Computed values

Task: estimate the PBEsol result for TiSi2 (#70) (C54 structure, axes b < a < c, in biaxial tension in (100), equal strains in the plane, free along its normal).
Answer: mean in-plane true stress (at 0.8% biaxial strain) 3.56 GPa, mean in-plane true stress (at 2% biaxial strain) 8.35 GPa, mean in-plane true stress (at 4% biaxial strain) 14.9 GPa, mean in-plane true stress (at 6% biaxial strain) 20.0 GPa and mean in-plane true stress (at 8% biaxial strain) 23.7 GPa

Task: estimate the ωB97M(2)//PBE0-D3(BJ) result for the gas-phase reaction SiMe3(NiPr2) → SiHMe3 + iPrN=CMe2 (remark: not checked against measurements).
Answer: activation enthalpy at 298 K (one step) 324.0 kJ/mol